Calculations on HfO2 (Pca21) with PET-OMat-S+D3(BJ) (machine-learned potential) yield an energy relative to the P21/c structure of 19.95 meV/atom.

With PET-OMat-S (machine-learned potential), we obtain for h-WO3 (P6/mmm) (remark: doubtful) an energy relative to the P21/c structure of 2.68 meV/atom.